Computed values

With PBE0-D3(BJ), we obtain for the gas-phase reaction VO(NH2)3 → VO(NH2)2 + NH2 a d(V-N) to the leaving ligand in the reactant of 1.840 Å, a total Mayer-Wiberg bond order to the leaving ligand of 1.02, a compliance-based force constant of the bond that breaks of 350 N/m, a Bader charge of the leaving ligand in the reactant of -0.45 e and an electronic dissociation energy with fragments kept at their geometries in the reactant of 354 kJ/mol.
Calculations on La/Al co-doped SrTiO₃ perovskite (6 La replacing Sr and 6 Al replacing Ti per 8 f.u.) (one quasi-random cell, stress-free, space group Ama2, pseudocubic axes a ≤ b ≤ c, single domain at 0 K and fixed strain) with r2SCAN+rVV10 with PBEsol's Born charges and ε∞ (remark: not checked against measurements; omits the quantum motion that keeps real SrTiO3 non-polar) yield an a-axis relative permittivity between −1 and +1 MV/cm of 34.4, a field-induced polarization along a at 1 MV/cm of 2.96 μC cm⁻² and a volumetric energy density on charging to 1 MV cm⁻¹ along a of 1.48 J/cm³.
With r2SCAN+rVV10, we obtain for the reaction Hf-O + NH3 → Hf-NH2 + H-O of one molecule with one Hf-O bond in amorphous HfSiO4 (at one 1.93 Å bond picked for a low transition state, with the attacked Hf bonded to 6 O, and the leaving O to 2 Hf at an angle of 144° to the bond) (remark: this method missed its lab check on reaction energies; a learned potential made the glass; other bonds change too; the search is unsure in glasses with a metal; the attacked bond doesn't fully break) a product-state energy with the free molecule plus empty glass as the zero of energy (negative = more stable) of -0.94 eV.
Calculations on a C atom (bonded to H and 2 C, and to Cu of the surface; one of 3 alike) of intact adsorbed pyridine on bare Cu(100) (coverage 0.99 per nm²) with r2SCAN ΔSCF on r2SCAN+rVV10 geometries (remark: its lab check passed, but had no case like this) yield a C 1s core-level binding energy relative to E_F (calibrated against one experimental peak) of 284.30 eV.
With r²SCAN, we obtain for Ru₃Al₂B₂ (Cmmm) (r2SCAN-relaxed structure, c < a < b) a Sharvin conductance per unit area through the (001) plane of 0.577 ×10¹⁵ S/m², a Sharvin conductance per unit area through the (100) plane of 0.564 ×10¹⁵ S/m², a Sharvin conductance per unit area through the (010) plane of 0.362 ×10¹⁵ S/m², a Sharvin conductance per unit area through the (110) plane of 0.557 ×10¹⁵ S/m², a Sharvin conductance per unit area through the (101) plane of 0.556 ×10¹⁵ S/m² and a Sharvin conductance per unit area through the (011) plane of 0.576 ×10¹⁵ S/m².
Calculations on the gas-phase reaction GeH3(NH2) → GeH2 + NH3 with ωB97M(2)//PBE0-D3(BJ) (remark: not checked against measurements) yield a ΔH_rxn at 298 K of 148.5 kJ/mol.
Calculations on the reaction Ru(tmm)(CO)3* + O* → Ru(CH2C(CH)CH2)(CO)3* + OH* on Ru(0001) (tmm: trimethylenemethane) with harmonic transition-state theory on optB88-vdW//rev-vdW-DF2 (remark: the same calculation in rev-vdW-DF2 missed its lab check on barriers) yield a log10 of the forward reaction rate per site in s⁻¹ at unit coverages and 200 °C of -3.1, a log10 of the forward reaction rate per site in s⁻¹ at unit coverages and 300 °C of -0.3 and a log10 of the forward reaction rate per site in s⁻¹ at unit coverages and 400 °C of 1.6.
With ωB97M(2) with measured sublimation enthalpies and rev-vdW-DF2's formation energy of the solid, we obtain for the heterogeneous reaction Co(CO)₄(gas) + SiH₂I₂(gas) → CoSi(solid) + 4 CO(gas) + 2 HI(gas) (remark: the same calculation in ωB97M-V missed its lab check) a Δ_rH(298 K) of 2.88 eV.
With CCSD(T)//ωB97X-D3(BJ), we obtain for the gas-phase dissociative ionization e⁻ + Te(NMe2)(OH) → Te(NMe2) + OH⁺ + 2 e⁻ (remark: not checked against measurements) a thermodynamic threshold energy at 0 K of 15.72 eV.
With r2SCAN ΔSCF on r2SCAN+rVV10 geometries, we obtain for a surface Mo atom (bonded to O and 10 Mo, and to O of the adsorbate; 1.0 Å below the adsorbate-free surface's top heavy atom) beside intact adsorbed CO2 on Mo(110) surface with a 1/2 ML (2×1) oxygen overlayer in threefold sites (adsorption density 0.89 nm⁻²) a Mo 3d5/2 core-level binding energy relative to E_F (calibrated against one experimental peak) of 228.31 eV, a Mo 3d5/2 binding energy shift relative to the substrate peak of 0.41 eV, an initial-state term of ΔE_B(Mo 3d5/2) relative to the substrate line of 0.53 eV and a Mo 3d5/2 XPS shift due to final-state effects, measured from the substrate's own peak of -0.12 eV.
Calculations on a vacant O site with NH introduced, located close to where amorphous SiO₂ meets amorphous InGaZnO₄ in model 2 (depth in a-InGaZnO₄ = 1.3 Å, relative to interface 2) with HISS (remark: one site in one model; a lower structure may be missing; the passivant doesn't stay bonded at the defect; includes a wider rearrangement of the stack; an unsure charge correction; not checked against measurements) yield a binding energy relative to an isolated NH radical (positive if bound) with the Fermi level at the valence band maximum of amorphous InGaZnO₄ of 5.26 eV.
With detailed balance with unit sticking on rev-vdW-DF2, we obtain for AlI3 adsorbed on Al/Rh-terminated RhAl(110) (remark: this method missed its lab check on binding energies; some starts fell apart, so it may be short-lived) a desorption rate constant at 200 °C, log10(k/s⁻¹) of -14.8, a desorption rate constant at 300 °C, log10(k/s⁻¹) of -9.3 and a desorption rate constant at 400 °C, log10(k/s⁻¹) of -5.5.
With r2SCAN+rVV10, we obtain for the etch step (*Ge)2(*GeH)SiF + HF(g) + H2O(g) → (*Ge)(*GeH)SiF2 + *GeH + H2O(g) (HF breaking the Si-Ge back bond, with H2O as the proton's relay; Ge in place of three of the site's Si neighbours) on Si(100)-(2×1) surface with every surface dimer terminated by one H per atom (periodic surface cell, 1.18 nm² in area) (remark: the saddle covers only a later part of the step) a difference in zero-point energy between the transition state and the adsorbed state (TS minus adsorbed) of -0.11 eV and a zero-point contribution to the energy of the transition state above the separated reactants of 0.08 eV.
Calculations on C on In's site in zinc-blende InP (F-43m) (neutral, 1 unpaired electron, C relaxed off the site, 1e20 defects/cm³) with PBEsol (partly with r2SCAN force constants) + T-matrix and Boltzmann transport (remark: the same calculation in r2SCAN missed its lab check; leaves out scattering by the defect's spin or reorientation) yield a mean phonon-defect scattering rate τ⁻¹ at 0.5 THz from the mass perturbation V_M alone of 0.045 ns⁻¹, a mean phonon-defect scattering rate τ⁻¹ at 1 THz from the mass perturbation V_M alone of 0.80 ns⁻¹, a mean phonon-defect scattering rate τ⁻¹ at 1.5 THz from the mass perturbation V_M alone of 5.5 ns⁻¹, a mean phonon-defect scattering rate τ⁻¹ at 2 THz from the mass perturbation V_M alone of 27 ns⁻¹ and a mean phonon-defect scattering rate τ⁻¹ at 3 THz from the mass perturbation V_M alone of 210 ns⁻¹.
Calculations on antisite N on the B sublattice in cubic boron nitride (lowest-energy structure taken separately for each charge) with DD-r2SCAN (remark: not checked against measurements) yield a ΔV_rel (q = +2, E_F = E_V) of -0.1 Å³, a defect relaxation volume in charge state +2 at E_F = E_CBM of 1.1 Å³, a strain derivative of the defect formation energy, dE_f/dε, for biaxial tension in the (001) plane, q = +2, E_F at the VBM of 5 meV/% and a rate of change of formation energy with axial tensile strain, stress applied along [110] only, charge +2, electron chemical potential at the valence band maximum of 3 meV/%.
With PBEsol on HSE06 geometries, we obtain for Si on Al's site next to a vacancy of O in α-Al2O3 (R-3c) (charge 0, spin 1/2, about C1 symmetry, nucleus: O with 4 Al at 1.84 to 2.04 Å, 4.18 Å from the atom with the most spin) (remark: this charge is never the stable one) an a_iso(¹⁷O) of -55.2 MHz, a ¹⁷O anisotropic hfi parameter (A∥ − a)/2 of -5.21 MHz, a ¹⁷O quadrupole coupling constant of 2.35 MHz and a spin density integrated over the atom's Voronoi cell of 0.049 electrons.